Formula; Space group; Method; Result
Co4Pd; P-3m1, No. 164; MEAM (force field); "G_VRH 92.32 GPa; Young's modulus (Voigt–Reuss–Hill average) 242.8 GPa; elastic tensor component C11 333.3 GPa; elastic tensor component C12 157.8 GPa; elastic tensor component C13 151.6 GPa; elastic tensor component C33 382.1 GPa"
ordered ZrFe4Si1.5Ge0.5; Amm2, No. 38; MACE-MPA-0 (machine-learned potential); "G_VRH 73.72 GPa; Young's modulus (Voigt–Reuss–Hill average) 192.3 GPa; largest normal-mode wavenumber at the simulation cell's Brillouin-zone center 366.7 1/cm; excess enthalpy over a mechanical mixture of P42/mnm ZrFe4Si2 and P42/mnm ZrFe4Ge2 2.336 meV atom⁻¹; Poisson's ratio νH in the Hill approximation 0.304; polycrystalline longitudinal sound velocity 6.034 km/s"
CuZnAs; F-43m; PET-OMAD-S (machine-learned potential); "G_VRH 13.85 GPa; Young's modulus (Voigt–Reuss–Hill average) 39.63 GPa; elastic tensor component C11 104.6 GPa; elastic tensor component C12 90.33 GPa; elastic tensor component C44 21.58 GPa; Poisson's ratio νH in the Hill approximation 0.430"
ordered CaAlSi0.5Ge0.5O4F; C2, No. 5; SevenNet-l3i5 (machine-learned potential); "G_VRH 65.93 GPa; Young's modulus (Voigt–Reuss–Hill average) 165.7 GPa; largest normal-mode wavenumber at the simulation cell's Brillouin-zone center 895.5 1/cm; excess enthalpy over a mechanical mixture of C2/c CaAlSiO4F and C2/c CaAlGeO4F 3.517 meV atom⁻¹; Poisson's ratio νH in the Hill approximation 0.257; polycrystalline longitudinal sound velocity 7.462 km/s"